Computed values

* Mo1 Si2 (space group I4/mmm), beryllium impurity atoms dissolved, rich limits set by the pure elements or spontaneous vacancies, ignoring other compounds: PBEsol on r2SCAN geometries (remark: the same calculation in r2SCAN missed its lab check; may not be converged with the cell's size; this route is in doubt) equilibrium activation energy for diffusion by the Si vacancy mechanism, relative to its most stable site (Mo-rich limit) 2.71 eV, activation energy for Si-vacancy-mediated diffusion at equilibrium under Si-rich conditions, referenced to the most stable site 3.62 eV
* Ru1 Si1 (space group Pm-3m), sodium impurity atoms dissolved, rich limits set by the pure elements or spontaneous vacancies, ignoring other compounds: RPBE on r2SCAN geometries (remark: the same calculation in r2SCAN missed its lab check; may not be converged with the cell's size; this route is in doubt) equilibrium activation energy for diffusion by the Si vacancy mechanism, relative to its most stable site (Ru-rich limit) 2.36 eV, activation energy for Si-vacancy-mediated diffusion at equilibrium under Si-rich conditions, referenced to the most stable site 2.83 eV
* Si1 Ti1 (space group Pnma), antimony impurity atoms dissolved, rich limits set by the pure elements or spontaneous vacancies, ignoring other compounds: RPBE on r2SCAN geometries (remark: the same calculation in r2SCAN missed its lab check) equilibrium activation energy for diffusion by the Si vacancy mechanism, relative to its most stable site (Ti-rich limit) 3.66 eV, activation energy for Si-vacancy-mediated diffusion at equilibrium under Si-rich conditions, referenced to the most stable site 5.14 eV
* Ni1 Si2 (space group Fm-3m), iridium impurity atoms dissolved, rich limits set by the pure elements or spontaneous vacancies, ignoring other compounds: r2SCAN (remark: this method missed its lab check; may not be converged with the cell's size; this route is in doubt) equilibrium activation energy for diffusion by the Si vacancy mechanism, relative to its most stable site (Ni-rich limit) 2.03 eV, activation energy for Si-vacancy-mediated diffusion at equilibrium under Si-rich conditions, referenced to the most stable site 2.70 eV